[r2SCAN] zinc-blende ZnS [#216], vanadium substitutional on Zn, in its lowest form at each charge (remark: not checked against measurements): relaxation volume at charge +1, Fermi level at the top of the valence band = 5.4 Å3, relaxation volume in charge state +1 with the Fermi level at the conduction band minimum = 14.7 Å3, sensitivity of the defect formation energy to biaxial tensile strain in the (001) plane, charge state +1, electron chemical potential at the VBM = -21 meV/%, strain sensitivity of the charged-state formation energy at the VBM, q = +1, uniaxial tensile stress along [110], signed per unit tensile strain = -11 meV/%
[DD-r²SCAN] diamond-cubic Ge [Fd-3m], Bi on Ge's site next to P on Ge's site, in its lowest form at each charge (remark: the pair may not be bound): relaxation volume at charge +2, Fermi level at the top of the valence band = 16.1 Å3, relaxation volume in charge state +2 with the Fermi level at the conduction band minimum = 31.6 Å3, sensitivity of the defect formation energy to biaxial tensile strain in the (001) plane, charge state +2, electron chemical potential at the VBM = -97 meV/%, strain sensitivity of the charged-state formation energy at the VBM, q = +2, uniaxial tensile stress along [110], signed per unit tensile strain = -48 meV/%
[r2SCAN] zinc-blende gallium antimonide, Cr substitutional on Ga, in its lowest form at each charge (remark: not checked against measurements): V_rel (q = 0) = 1.7 Å3, lower bound over defect orientations of the formation energy change per unit tensile biaxial strain in the (001) plane, defect charge 0 = -37 meV/%, maximum dE_f/dε over defect orientations for biaxial tensile strain in the (001) plane, charge state 0 = 9 meV/%, minimum ∂E_form/∂ε over orientations, uniaxial tension along [110] with lateral relaxation, charge state 0 = -52 meV/%, maximum ∂E_form/∂ε over orientations, uniaxial tension along [110] with lateral relaxation, charge state 0 = 16 meV/%
[PBEsol] rhombohedral LAO, Ru interstitial defect, in the lowest form on its migration path (remark: rough, as the host's stress is far from linear; a rival form or path lies close; depends on the cell's size; not checked against measurements): relaxation volume at charge +1, Fermi level at the top of the valence band = 20.1 Å3, relaxation volume in charge state +1 with the Fermi level at the conduction band minimum = 18.9 Å3
[r2SCAN] 4H-silicon carbide, Be substitutional on Si neighboring a F interstitial defect, in its lowest form at each charge (remark: the pair may not be bound; not checked against measurements): relaxation volume at charge -3, Fermi level at the top of the valence band = 9.3 Å3, relaxation volume in charge state -3 with the Fermi level at the conduction band minimum = 8.2 Å3, sensitivity of the defect formation energy to biaxial tensile strain in the (001) plane, charge state -3, electron chemical potential at the VBM = -148 meV/%, strain derivative of the defect formation energy for uniaxial stress along [100] (tensile strain positive), charge state -3, E_F at the VBM, minimum over defect orientations = -75 meV/%, max. dE_f/dε over orientations (uniaxial stress ∥ [100], tensile ε > 0, q = -3, E_F = E_VBM) = -51 meV/%
[DD-r²SCAN] zinc-blende GaAs [F-43m], N on As's site next to Sn on Ga's site, in its lowest form at each charge (remark: the pair may not be bound): relaxation volume at charge +1, Fermi level at the top of the valence band = -16.5 Å3, relaxation volume in charge state +1 with the Fermi level at the conduction band minimum = 1.7 Å3, sensitivity of the defect formation energy to biaxial tensile strain in the (001) plane, charge state +1, electron chemical potential at the VBM = 88 meV/%, strain derivative of the defect formation energy for uniaxial stress along [110] (tensile strain positive), charge state +1, E_F at the VBM, minimum over defect orientations = 41 meV/%, max. dE_f/dε over orientations (uniaxial stress ∥ [110], tensile ε > 0, q = +1, E_F = E_VBM) = 46 meV/%
[DD-r²SCAN] diamond cubic silicon, substitutional Se dopant neighboring an O interstitial defect, in its lowest form at each charge: relaxation volume at charge +1, Fermi level at the top of the valence band = 16.5 Å3, relaxation volume in charge state +1 with the Fermi level at the conduction band minimum = 13.8 Å3, lower bound over defect orientations of the formation energy change per unit tensile biaxial strain in the (001) plane, charge +1, Fermi level at VBM = -139 meV/%, upper bound over defect orientations of the formation energy change per unit tensile biaxial strain in the (001) plane, charge +1, Fermi level at VBM = -110 meV/%, strain derivative of the defect formation energy for uniaxial stress along [110] (tensile strain positive), charge state +1, E_F at the VBM, minimum over defect orientations = -114 meV/%, max. dE_f/dε over orientations (uniaxial stress ∥ [110], tensile ε > 0, q = +1, E_F = E_VBM) = -16 meV/%
[PBEsol] hexagonal La2O3 [P-3m1], interstitial S, in the lowest form on its migration path (remark: a rival form or path lies close; not checked against measurements): relaxation volume at charge +2, Fermi level at the top of the valence band = 18.2 Å3, relaxation volume in charge state +2 with the Fermi level at the conduction band minimum = 18.9 Å3
[r2SCAN] zinc-blende ZnSe, Ti substitutional on Zn, in its lowest form at each charge (remark: not checked against measurements): relaxation volume at charge +2, Fermi level at the top of the valence band = 14.5 Å3, relaxation volume in charge state +2 with the Fermi level at the conduction band minimum = 35.5 Å3, sensitivity of the defect formation energy to biaxial tensile strain in the (001) plane, charge state +2, electron chemical potential at the VBM = -49 meV/%, strain sensitivity of the charged-state formation energy at the VBM, q = +2, uniaxial tensile stress along [110], signed per unit tensile strain = -25 meV/%
[DD-r²SCAN] zinc-blende indium(III) phosphide [#216], Mg substitutional on In neighboring the P vacancy, in its lowest form at each charge: V_rel (q = 0) = -12.7 Å3, lower bound over defect orientations of the formation energy change per unit tensile biaxial strain in the (001) plane, defect charge 0 = 32 meV/%, maximum dE_f/dε over defect orientations for biaxial tensile strain in the (001) plane, charge state 0 = 89 meV/%, minimum ∂E_form/∂ε over orientations, uniaxial tension along [110] with lateral relaxation, charge state 0 = 7 meV/%, maximum ∂E_form/∂ε over orientations, uniaxial tension along [110] with lateral relaxation, charge state 0 = 81 meV/%
[HSE06] alpha-quartz silicon dioxide, Sn substitutional on Si neighboring interstitial O, in its lowest form at each charge (remark: not checked against measurements): relaxation volume at charge +2, Fermi level at the top of the valence band = 19.3 Å3, relaxation volume in charge state +2 with the Fermi level at the conduction band minimum = 52.9 Å3
[r2SCAN] wurtzite GaN [P63mc], Cd on Ga's site next to Mn on Ga's site, in its lowest form at each charge (remark: not checked against measurements): relaxation volume at charge +1, Fermi level at the top of the valence band = 7.0 Å3, relaxation volume in charge state +1 with the Fermi level at the conduction band minimum = 12.7 Å3, sensitivity of the defect formation energy to biaxial tensile strain in the (001) plane, charge state +1, electron chemical potential at the VBM = -156 meV/%, strain sensitivity of the charged-state formation energy at the VBM, q = +1, uniaxial tensile stress along [100], signed per unit tensile strain = -53 meV/%
[HSE06] 2H-aluminum nitride, Sc substitutional on Al neighboring a Sc substitutional on Al, in its lowest form at each charge (remark: not checked against measurements): relaxation volume at charge -1, Fermi level at the top of the valence band = 16.5 Å3, relaxation volume in charge state -1 with the Fermi level at the conduction band minimum = 9.5 Å3, sensitivity of the defect formation energy to biaxial tensile strain in the (001) plane, charge state -1, electron chemical potential at the VBM = -456 meV/%, strain derivative of the defect formation energy for uniaxial stress along [100] (tensile strain positive), charge state -1, E_F at the VBM, minimum over defect orientations = -170 meV/%, max. dE_f/dε over orientations (uniaxial stress ∥ [100], tensile ε > 0, q = -1, E_F = E_VBM) = -145 meV/%
[HSE06] rutile germania, Ga substitutional on Ge neighboring a Ga substitutional on Ge, in its lowest form at each charge (remark: not checked against measurements): V_rel (q = 0) = 7.6 Å3
[r2SCAN] tantalum mononitride (TaN) [#187], Iᵢ diffusion, at rest I takes a site of N and pushes that atom out, at the highest saddle for diffusion in three dimensions, I next to 2 N and 3 Ta, host N displaced off the lattice sites (remark: rough, from a coarse k-mesh): V_rel = 37.0 Å3
[r2SCAN] platinum dialuminide (PtAl₂) [#225], Arᵢ diffusion, at rest Ar takes a site of Pt and pushes that atom out, at the highest saddle for diffusion in three dimensions, Ar next to 2 Pt and 4 Al, host Al displaced off the lattice sites (remark: rough, from a coarse k-mesh): V_rel = 22.0 Å3
[r2SCAN] MgO [Fm-3m], Al on Mg's site next to N on O's site, in its lowest form at each charge (remark: not checked against measurements): relaxation volume at charge +1, Fermi level at the top of the valence band = -0.5 Å3, relaxation volume in charge state +1 with the Fermi level at the conduction band minimum = 9.3 Å3
[r2SCAN] bixbyite yttria, Ti substitutional on Y, in its lowest form at each charge (remark: not checked against measurements): relaxation volume at charge +1, Fermi level at the top of the valence band = -15.1 Å3, relaxation volume in charge state +1 with the Fermi level at the conduction band minimum = -10.7 Å3, sensitivity of the defect formation energy to biaxial tensile strain in the (001) plane, charge state +1, electron chemical potential at the VBM = 139 meV/%, strain derivative of the defect formation energy for uniaxial stress along [110] (tensile strain positive), charge state +1, E_F at the VBM, minimum over defect orientations = 42 meV/%, max. dE_f/dε over orientations (uniaxial stress ∥ [110], tensile ε > 0, q = +1, E_F = E_VBM) = 70 meV/%
[HSE06] hafnia (HfO₂) [#29], Sr substitutional on Hf neighboring a H interstitial defect, in its lowest form at each charge (remark: not checked against measurements): relaxation volume at charge -1, Fermi level at the top of the valence band = 15.0 Å3, relaxation volume in charge state -1 with the Fermi level at the conduction band minimum = 13.6 Å3, sensitivity of the defect formation energy to biaxial tensile strain in the (001) plane, charge state -1, electron chemical potential at the VBM = -270 meV/%, strain sensitivity of the charged-state formation energy at the VBM, q = -1, uniaxial tensile stress along [100], signed per unit tensile strain = -60 meV/%
[r2SCAN] titanium monocarbide (TiC) [#225], Cl interstitial defect, most stable site, Cl takes a site of C and pushes that atom out, Cl next to 6 Ti and 4 C, host C displaced off the lattice sites (remark: rough, from a coarse k-mesh): V_rel = 16.9 Å3
[r2SCAN] tungsten mononitride (WN) [#221], boron trapped by the tungsten vacancy, B next to 3 N (remark: rough, from a coarse k-mesh): V_rel = 2.3 Å3
[r2SCAN] zircon-type ZrSiO₄, Ge interstitial defect, in the lowest form on its migration path (remark: a rival form or path lies close; not checked against measurements): V_rel (q = 0) = 14.1 Å3
[HSE06] boron nitride (BN) [#216], Br interstitial defect, in the lowest form on its migration path (remark: a rival form or path lies close; not checked against measurements): relaxation volume at charge -1, Fermi level at the top of the valence band = 27.9 Å3, relaxation volume in charge state -1 with the Fermi level at the conduction band minimum = 27.4 Å3
[HSE06] wurtzite beryllia [#186], B substitutional on Be neighboring the Be vacancy, in its lowest form at each charge (remark: not checked against measurements): relaxation volume at charge +1, Fermi level at the top of the valence band = -0.1 Å3, relaxation volume in charge state +1 with the Fermi level at the conduction band minimum = 7.9 Å3, sensitivity of the defect formation energy to biaxial tensile strain in the (001) plane, charge state +1, electron chemical potential at the VBM = 50 meV/%, strain derivative of the defect formation energy for uniaxial stress along [100] (tensile strain positive), charge state +1, E_F at the VBM, minimum over defect orientations = -8 meV/%, max. dE_f/dε over orientations (uniaxial stress ∥ [100], tensile ε > 0, q = +1, E_F = E_VBM) = 44 meV/%